{"formula": "Nb2RuB2", "sg": "P4/mnc, no. 128", "xc": "r²SCAN", "volume [Å^3/atom]": 11.9}
{"formula": "Mg2GeO4", "sg": "Fd-3m", "case": "(211) surface", "xc": "r²SCAN", "specific surface energy [J/m²]": 1.90}
{"formula": "Sc6SbSe4", "sg": "Cmcm, no. 63", "case": "gap: HSE06, wavelength: 365, period: 100, width: 30, height: 150", "xc": "PBEsol, with independent particles", "film refractive index at 365 nm": 2.49, "365 nm k value of the film": 1.42}
{"formula": "rubidium trisulfide (Rb2S3)", "sg": "Cmc2_1, no. 36", "xc": "GGA-PBEsol", "crystallographic density Dx [g/cm3]": 3.03, "energy above the convex hull of competing phases [meV atom⁻¹]": -31, "expt.": "density = 2.68 g/cm³"}